compound, case, method, remark, "Mo 3d5/2 binding energy (referenced to the Fermi level, calibrated to one measured line) [eV]", molybdenum 3d5/2 core-electron binding energy shift (ΔCEBE) from the same level in the substrate [eV], "Mo 3d5/2 XPS shift due to initial-state effects, measured from the substrate's own peak [eV]", final-state contribution to the Mo 3d5/2 core-level shift relative to the substrate peak [eV]
uncovered (110) face of molybdenum, "surface Mo atom (bonded to 10 Mo, and to N and Si of the adsorbate; 0.1 Å above the adsorbate-free surface's top heavy atom; one of 2 alike) beside intact adsorbed SiH2(NEt2)2, θ = 0.65 nm⁻²", r2SCAN ΔSCF on r2SCAN+rVV10 geometries, "its lab check passed, but had no case like this; at best metastable, as a reacted form is lower", 227.84, -0.05, 0.11, -0.16